Calculated properties

Crystal & Symmetry & Case & Functional & Remark & Result \\
\hline
bixbyite indium(III) oxide & #206 & Br on the O site, charge +2, spin 1/2, about C1 symmetry, nucleus: In with 6 O at 2.08 to 2.30 Å, 2.3 Å from the atom with the most spin & HSE & the isotropic part lacks core polarization & A(¹¹⁵In) principal value (smallest in magnitude) -204 MHz; principal ¹¹⁵In hyperfine coupling constant of intermediate magnitude -223 MHz; largest-magnitude principal component of the indium-115 hyperfine interaction -223 MHz \\
amorphous In-Ga mixed oxide with a molar In-to-Ga ratio of 1:1 & - & In atom (bonded to 6 O; 3.90 Å from the defect) at an O vacancy with one H 2.4 Å away (charge -1; as H on metal; the missing O was bonded to 1 In and 2 Ga; the metals nearest to the vacant site are Ga at 1.3 Å, In at 1.9 Å, Ga at 2.2 Å, Ga at 3.6 Å and In at 3.6 Å) & LAK on r2SCAN geometries & such values missed their lab check, which had only other elements; a learned potential made the glass; metals trap two of the electrons, and in HSE06 such forms are almost never as stable as charge +1; the sign means little, as η is near 1 & indium-115 quadrupolar coupling C_Q 169 MHz \\
bilayer of H-MoSeTe (Se-Mo-Te from the bottom) on H-MoSeTe (Te-Mo-Se from the bottom) in AbA AbA stacking & - & sites lettered from the bottom, anions in capitals & optB86b-vdW & not checked against measurements; sensitive to the choice of valence shells & ΔE_tot w.r.t. AbA BcB stacking 89.26 meV per unit cell; perpendicular distance between facing atomic planes of neighbouring layers 3.761 angstrom \\
hydroxylated α-cristobalite SiO2(101) (single silanols, 4.9 OH/nm²) & - & band of the O-H stretch of OH bonded to Si (2 modes per cell) at the reacting site after the step Ga-O-H* + HfCl4 → Ga-O-HfCl3* + HCl (earlier: GaMe3 binds at O-H and loses Me as CH4, then H2O replaces the grafted group's Me with OH, releasing CH4 (twice)), 1.6 nm² cell & rev-vdW-DF2 & the product may have lower forms & average length of the stretching bonds 0.973 angstrom \\
cobalt interstitial in amorphous Hf2Si2O5N2 & - & charge 0, mean over cells' lowest sites & r²SCAN & a learned potential made the glass & q_Bader(Co) 0.25 e; total spin magnetic moment 1 μ_B \\
reaction Ru(hfac)2(CO)2(g) + 4 N2H4(g) → Ru(s) + 6 HCN(g) + 6 CO(g) + N2(g) + 12 HF(g) & - & hfac: hexafluoroacetylacetonate & RPBE//rev-vdW-DF2 & this method missed its lab check, putting depositions too far uphill & reaction energy from total electronic energies 2.34 eV; Gibbs free energy of reaction at 200 °C and 1 bar partial pressure of each gas -14.31 eV; Gibbs free energy of reaction at 300 °C and 1 bar partial pressure of each gas -17.42 eV; Gibbs free energy of reaction at 400 °C and 1 bar partial pressure of each gas -20.52 eV \\
a single Ag adatom on bare ZrN(100) & - & - & transition-state theory on r2SCAN+rVV10 & this method missed its lab check on barriers; the program warned about an electronic state & hopping rate per path in the easiest direction at 25 °C 6e+10 s⁻¹ \\
w-aluminum nitride & - & B–Zr complex (B_Al–Zr_Al), charge 0, spin 1/2, about C1 symmetry, nucleus: Zr with 5 N at 2.08 to 2.77 Å, part of the defect and with the most spin & r2SCAN on HSE06 geometries & hardly checked against measurements for such a metal; much of the isotropic part may be the PAW potential's error; the isotropic part is numerically unsure by about 3 MHz; the orbital term is left out, and may be large; the isotropic part lacks core polarization; in a test radical the isotropic part was over 25% off the all-electron value & isotropic ⁹¹Zr HFCC 25.4 MHz \\
amorphous Ga-Zn mixed oxide with a molar Ga-to-Zn ratio of 5:1 & - & O atom (bonded to 2 Ga and 2 Zn; 3.36 Å from the defect) at interstitial H (charge -1; as a hydroxyl; nearest metals Ga at 2.4 Å, Ga at 2.6 Å, Zn at 2.6 Å, Ga at 2.7 Å and Zn at 2.9 Å) & r²SCAN & not checked against measurements; a learned potential made the glass; metals trap two of the electrons; includes a lasting rearrangement of the glass; without the cell's charged background, about 0.2 eV higher per unit of positive charge; with the core hole its sign may differ & O 1s BE shift (initial state only) vs. mean O BE of the defect-free film 0.06 eV; change in the atom's initial-state O 1s binding energy on introducing the defect 0.15 eV \\
4H-SiC(0001) surface with each topmost Si atom terminated by one OH group & - & gain peak (mostly the antisymmetric C-H stretch of CH3 bonded to N; the 3rd highest in wavenumber of 3 such) in the infrared difference spectrum (after less before, reacting groups only, field normal to the surface, 20 cm-1 line width) of the step O-H* + Hf(NMe2)4 → O-Hf(NMe2)3* + HNMe2, 1.0 nm² cell & r2SCAN+rVV10 & not checked against measurements; an idealized termination; the product may have lower forms & IR intensity gained per cell (single-line equivalent at equal height) 74 km/mol \\
cyclo[CCHCHCHCH] on N-precovered Ir(111) (3.9 N per nm²) & - & 1.03 nm² cell & optB88-vdW//rev-vdW-DF2 & the same calculation in rev-vdW-DF2 missed its lab check on clean surfaces & formation energy relative to CH4(g) and H2(g) 5.23 eV; ΔE_ads relative to the clean surface (positive = weaker adsorption) 0.29 eV \\
Mo3Al & #223 & bound He–vacancy pair, with the vacancy on the Mo site,, He next to 10 Mo and 4 Al, including the vacancy's formation, He taken from He gas, removed Mo referred to the pure element & PBEsol on rescaled r2SCAN geometries & not checked against measurements & energy of solution ΔE_sol (ZPE not included) 4.73 eV; solution energy including r2SCAN zero-point energy 4.81 eV \\
amorphous In-Ga mixed oxide with a molar In-to-Ga ratio of 3:1 & - & In atom (bonded to 7 O at 2.11 to 2.64 Å), defect-free, quenched sample 7 & LAK on r2SCAN geometries & such values missed their lab check, which had only other elements; a learned potential made the glass & indium-115 quadrupolar coupling C_Q 268 MHz \\
RhO(acac)* → Rh(acac)* + O* on the Rh(100) surface & - & acac: acetylacetonate & harmonic transition-state theory on RPBE//rev-vdW-DF2 & - & log10 of the forward rate constant in s⁻¹ at 200 °C 6.5; log10 of the forward rate constant in s⁻¹ at 300 °C 7.7; log10 of the forward rate constant in s⁻¹ at 400 °C 8.5; log10 of the backward rate constant in site⁻¹ s⁻¹ at 300 °C and unit coverages 7.6 \\
the reaction MoI2* → MoI* + I* on Si-terminated Mo5Si3(110) & - & - & harmonic transition-state theory on r2SCAN+rVV10//rev-vdW-DF2 & the same calculation in rev-vdW-DF2 missed its lab check on barriers; the barrier may be too low, as DFT didn't follow the whole path & log10 of the forward rate constant in s⁻¹ at 200 °C -4.1; log10 of the forward rate constant in s⁻¹ at 300 °C -1.2; log10 of the forward rate constant in s⁻¹ at 400 °C 0.9; log10 of the backward rate constant in site⁻¹ s⁻¹ at 300 °C and unit coverages 4.2 \\
zero-bias MIM junction of FE Hf0.5Zr0.5O2(001) (Pca2_1) with Pd(110) on both sides & - & 8 cation planes thick, ordered alloy, fcc Pd strained to fit the film, abrupt single-domain model, polarization counted from cubic fluorite, at the interface that the polarization points away from & r2SCAN+rVV10 & not checked against measurements; an electrode reconstructed & interlayer spacing between the last cation layer of the film and the first electrode layer 2.99 angstrom; out-of-plane buckling of the electrode's atomic layer adjacent to the film 0.69 angstrom; areal Bader charge density of the nearer half of the electrode 1.43 e/nm²; mean Bader charge on the outermost oxygen atoms of the film -1.14 e; maximum protrusion of film oxygen beyond the film's outermost cations 1.34 angstrom \\